Simulation summary

| formula | case | method | remark | thermochemical threshold energy at 0 K [eV] |
|---|---|---|---|---|
| gas-phase dissociative ionization e⁻ + AsH(OMe) → AsH + OCH3⁺ (rearranged) + 2 e⁻ | - | ωB97M-V//ωB97X-D3(BJ) | not checked against measurements | 9.93 |
| gas-phase dissociative ionization e⁻ + Te(OEt)2 → Te(OEt) + OEt⁺ (rearranged) + 2 e⁻ | - | PBE0-D3(BJ)//ωB97X-D3(BJ) | not checked against measurements | 8.61 |
| gas-phase dissociative ionization e⁻ + AlMe2(PH3) → AlMe2⁺ + PH3 + 2 e⁻ | - | r2SCAN-D4//ωB97X-D3(BJ) | not checked against measurements | 6.78 |
| reaction Zn(GeH₃)Cl(g) + e⁻ → Zn(GeH₃)⁺(g) + Cl(g) + 2e⁻ | - | CCSD(T)//ωB97X-D3(BJ) | not checked against measurements | 11.44 |
| Cl⁻ formation from gaseous HfCl₂ by electron-induced ion-pair dissociation, leaving HfCl⁺ | - | r2SCAN-D4//ωB97X-D3(BJ) | not checked against measurements | 8.66 |
| gas-phase dissociative ionization e⁻ + iPrOH → CH3CHOH⁺ + CH3 + 2 e⁻ | parent molecule: isopropanol | ωB97M-V//ωB97X-D3(BJ) | - | 10.28 |
| electron-impact dissociative attachment of XeF₂ gas forming XeF and F⁻ | - | PBE0-D3(BJ)//ωB97X-D3(BJ) | not checked against measurements | -1.03 |
| the gas-phase dissociative electron attachment e⁻ + RuS2 → RuS⁻ + S | - | B2GP-PLYP-D3(BJ)//ωB97X-D3(BJ) | not checked against measurements; a ground state's spin is unsure; spin-contaminated | 2.47 |
| SiF(NH₂)⁺ + NH₂ + 2e⁻ channel in electron ionization of gas-phase SiF(NH₂)₂ | - | CCSD(T)//ωB97X-D3(BJ) | not checked against measurements | 11.81 |
| the gas-phase dissociative ionization e⁻ + CrO2HEt → Cr(O)HEt⁺ (rearranged) + O + 2 e⁻ | - | r2SCAN-D4//ωB97X-D3(BJ) | not checked against measurements; the double hybrid and the other functionals disagree | 12.44 |
| the gas-phase dissociative ionization e⁻ + GaBrI → GaI⁺ + Br + 2 e⁻ | - | ωB97M-V//ωB97X-D3(BJ) | not checked against measurements | 10.63 |
| O⁺ fragment ion production via e⁻ + WOF₂ → WF₂ + O⁺ + 2e⁻ in the gas phase | - | CCSD(T)//ωB97X-D3(BJ) | not checked against measurements; a ground state's spin is unsure | 21.02 |